Calculated properties

Compound; Symmetry; experiment; Theory; Formation energy [eV/atom]
orthorhombic iron oxyfluoride (FeOF); Pmn2₁; -; GGA-PBE; -1.52
Ag2NiSnS4; I-42m; -; r²SCAN; -0.30
trigonal Cs₂Os₂Mo₆O₂₇; P3̄; -; r2SCAN+U; -1.76
tetragonal Ba₂HfSe₄; I4/mmm; -; r2SCAN+rVV10; -2.04
tetragonal Tl₃CoCl₅; I4/mcm; -; GGA-PBE; -0.93
monoclinic Mg₂TaN₃; Cc; -; r²SCAN; -1.31
rhombohedral MnFe₂TcO₆; R3; -; r2SCAN+U; -1.79
CoAl2O4; Fd-3m; formation enthalpy -1947 kJ/mol (298 K); r2SCAN+U; -2.83
PdGeF8; C2/c; -; GGA-PBE; -1.73
orthorhombic Rb₂Ag₂CrS₄; Ibam; -; r2SCAN+rVV10; -0.84
hexagonal NbCoBe₄; P6̄m2; -; r²SCAN; -0.20
rhombohedral LiTl₂FeCl₆; R3̄m; -; r2SCAN+U+rVV10; -1.33